Simulation summary

r2SCAN meta-GGA gives N on O's site in amorphous InGaZnO4 of low density (4.75 g/cm³) (charge -1, as a nitride ion, with N bonded to Ga at 1.84 Å, Zn at 1.85 Å, Ga at 1.86 Å) (remark: a learned potential made the glass; in a larger cell the conduction band may take its electrons) a highest harmonic wavenumber of the defect's atoms, with the host held of 751 cm-1 and a Bader charge of that N of -1.61 e.

PBEsol on rescaled r2SCAN geometries predicts that a free-standing 0.68 nm thick (11-20) film of Ru (space group P63/mmc) (5-atomic-layer film with current flowing along [0001] at 300 K) (remark: not checked against measurements; functionals differ widely on its moments) has a ballistic conductance per width of 12.4 G₀/nm, a ballistic conductance per cross-sectional area of 1.43 ×10¹⁵ S/m², a ratio to the bulk's ballistic conductance per area of 0.844 and a ratio to the bulk's conductivity (at the same constant relaxation time) of 0.432.

ωB97M-V//r2SCAN+rVV10 predicts that the reaction O-H* + Hf(MeCp)2Me2 → O-Hf(MeCp)Me2* + MeCpH (Hf(MeCp)2Me2 = dimethylbis(methylcyclopentadienyl)hafnium) at a full inhibitor layer of aniline (bound by aniline + OH* → C6H6N* + H2O; 4.2 per nm²) on amorphous HfO2 with 6.7 OH per nm² (1.19 nm² cell) (remark: not checked against measurements; crowded by its periodic images; from a constrained structure, not a true saddle; one patch of a glass that a learned potential made) has an activation barrier (from the adsorbed state) of 6.76 eV.

transition-state theory on rev-vdW-DF2//r2SCAN+rVV10 predicts that Mo(C6H6)2 adsorbed on a full inhibitor layer of acetic acid (bound by AcOH + OH* → C2H3O2* + H2O; 3.4 per nm²), less one molecule per cell, on amorphous SiO2 with 4.1 OH/nm² (1.45 nm² supercell, gas pressure 10 Pa) (remark: not checked against measurements; a structure isn't fully relaxed; one patch of a glass that a learned potential made; the slab has a lower form; with estimated vibrations) has a log10 of the equilibrium fractional coverage by the intact molecule, ignoring reactions (250 °C) of -8.5.

ωB97X-D3(BJ) gives the protonolysis reaction Zn(C2H5)2(g) + CH3OH(g) → Zn(C2H5)(CH3O)(g) + C2H6(g) a reaction entropy at 298 K and 1 bar of -3.3 J/(mol K) and a zero-point contribution to the reaction enthalpy of 1.3 kJ/mol.

ωB97M-V//r2SCAN+rVV10 gives the reaction O-H* + SiMe2Cl2 → O-SiMe2Cl* + HCl (SiMe2Cl2 = dichlorodimethylsilane) on amorphous Al2O3 with 7.2 OH/nm² (surface cell area 1.11 nm²) (remark: r2SCAN+rVV10 missed its lab check on barriers; one patch of a glass that a learned potential made; the slab has a lower form) an activation barrier (from the adsorbed state) of -0.01 eV and a transition-state energy (relative to the separated reactants) of -0.95 eV.

detailed balance with unit sticking on optB88-vdW//rev-vdW-DF2 predicts that MoO2Cl2/Mo(111) (remark: the same calculation in rev-vdW-DF2 missed its lab check on binding energies; some starts fell apart, so it may be short-lived) has a log10 of the desorption rate constant in s⁻¹ (200 °C) of -45.2, a log10 of the desorption rate constant in s⁻¹ (300 °C) of -34.1 and a log10 of the desorption rate constant in s⁻¹ (400 °C) of -26.3.

r2SCAN meta-GGA gives the Σ17 (223)[1-10] symmetric tilt grain boundary in rock-salt MgO a shortest Mg-Mg distance of 2.60 Å, a shortest Mg-O distance of 1.96 Å and a shortest O-O distance of 2.61 Å.

optB88-vdW//rev-vdW-DF2 gives the reaction CCCC* → 2 C2* on Ru/Si-terminated CsCl-type RuSi(110) (remark: the same calculation in rev-vdW-DF2 missed its lab check; the surface itself rearranges) an activation barrier from the adsorbed reactant of 1.15 eV.

rev-vdW-DF2 predicts that an ordered monolayer of the alkyne C6H10 (R-C≡CH → RCC* + ½ H2, R = butyl) on bare Cu(111) substrate (areal density 4.55 nm⁻², 1-molecule supercell) (remark: this kind of calculation missed its lab check) has a monolayer thickness (from the uncoated surface's top atom to the molecules', not counting H) of 6.1 Å.

PBE0-D3(BJ) predicts that the gas-phase reaction Ti(OMe)4 + HF → TiF(OMe)3 + MeOH (remark: not checked against measurements; the reactants first form a complex; the barrier from the reactants' complex may be much higher) has an activation enthalpy at 298 K (one step, from separated reactants) of -29.4 kJ/mol and an activation entropy at 298 K and 1 bar (one step, from separated reactants) of -159 J/(mol K).

PBE0-D3(BJ) gives the gas-phase reaction GeF4(PMe3) → GeF4 + PMe3 a Ge-P distance to the leaving ligand in the reactant of 2.422 Å, a total Wiberg-Mayer bond order to the leaving ligand of 0.60, a relaxed force constant of the bond that breaks of 100 N/m, a Bader charge on the leaving ligand in the reactant of 0.37 e and an electronic dissociation energy to unrelaxed fragments of 213 kJ/mol.

RPBE//r2SCAN+rVV10 gives the removal of one surface atom as RuH2(g) on initially bare RuAl(110), after adsorbing 23.9 H per nm² (1.00 nm² cell) (remark: not checked against measurements; an upper bound; r2SCAN+rVV10's magnetism here may be an artefact) a removal energy (at the easiest site found, with any ligands taken from the surface) of 5.16 eV.

r2SCAN with semicore states predicts that an O atom (bonded to 2 In and 1 Zn at 1.99 to 2.15 Å) in amorphous In-Zn-O with In:Zn = 2:1 (non-defective cell, melt-quench realization 1) (remark: such values missed their lab check; a learned potential made the glass) has a quadrupole coupling C_Q of ¹⁷O of 5.35 MHz.

PBE0-D3(BJ)//ωB97X-D3(BJ) predicts that gaseous SbF2⁻ (singlet, anion of: antimony difluoride) has an electronic energy of the triplet relative to the singlet of 0.18 eV.

r2SCAN+rVV10 predicts that the reaction [C2H3O2]* + Mo(PhEt)2 → [C2H3O2]Mo(PhEt)* + PhEt (Mo(PhEt)2 = bis(ethylbenzene)molybdenum) at a full inhibitor layer of acetic acid (bound by AcOH + NH2* → C2H3O2* + NH3; 4.3 per nm²) on a-Si3N4 with 4.3 NH2/nm² and 4.3 NH/nm² (surface cell area 1.16 nm²) (remark: not checked against measurements; crowded by its periodic images; from a constrained structure, not a true saddle; its edge-sharing tetrahedra may be unusually reactive; one patch of a glass that a learned potential made; the slab has a lower form; the top may be a constrained point on the way into the layer) has an activation barrier (from the adsorbed state) of 2.47 eV.